compound	symmetry	system	experiment	theory	result
orthorhombic TiHfSc	Pmmn	-	-	r²SCAN	volume 21.3 Å³ per atom
monoclinic NbNaK2O4	P2_1/m	-	-	r²SCAN	volume 17.3 Å³ per atom
RaSnSe2	Cm	-	-	vdW-DF-cx	E_f -1.21 eV atom⁻¹
tetragonal Mn7O8	I-4	-	-	r2SCAN+U	maximum local moment m_max 4.01 Bohr magnetons; μ_0M_s 0.30 T; E(lowest non-FM order) − E(FM) -145 meV per magnetic atom
orthorhombic NiLiF4	Cmm2	-	-	r2SCAN+U	total magnetic moment per atom 0.28 μB/atom
rhombohedral Fe3MnY2	R-3m	-	-	r²SCAN	total magnetic moment per atom 0.00 μB/atom
orthorhombic ZnDyCsSe3	Cmcm	-	density = 5.59 g/cm³ (orthorhombic, 153 K, X-ray density from lattice parameters)	r²SCAN	density 5.43 g/cm^3; energy relative to the most stable decomposition products -32 meV/atom
tetragonal ZnTl2Br4	P4_2/mcm	-	-	r2SCAN+rVV10	volume 30.9 Å³ per atom
Ba3SrO4	Pm-3m	-	-	HSE	K_HSE06 79 GPa; shear modulus calculated with the HSE06 hybrid functional 41 GPa; elastic modulus E at the HSE06 level 105 GPa
orthorhombic Cu4KSe4	Cmmm	element: Cu	-	PBEsol, harmonic	minimum PBEsol ω_opt at Γ (< 0 if imaginary) 53 cm⁻¹; PBEsol maximum zone-center phonon frequency without the nonanalytic term 231 cm⁻¹; lowest phonon frequency at cell-doubling q-points (PBEsol, negative if imaginary) 18 cm⁻¹; PBEsol minimum phonon frequency ω_min (negative if imaginary, otherwise set to 0) 0 cm⁻¹; PBEsol highest phonon frequency ω_max 231 cm⁻¹; average phonon wavenumber in GGA-PBEsol 133 cm⁻¹
rhombohedral Zn6Ag2Pt9Ba2	R-3m	-	-	r²SCAN	shear modulus of elasticity 50 GPa; Young's modulus E 134 GPa
rhombohedral Sn2CuP2	R-3m	-	-	rev-vdW-DF2	volume 21.0 Å³ per atom